First-principles data

According to DD-PBE0, one F atom replacing one O atom in a-InGaZnO4 at a reduced density of 4.75 g/cm³ (oxygen site, original nearest neighbors: Ga 1.80 Å, Zn 1.91 Å, Zn 2.10 Å) (remark: a learned potential made the glass; not checked against measurements; one site in one model) has a transition level below conduction band (+1/-1) of 0.07 eV.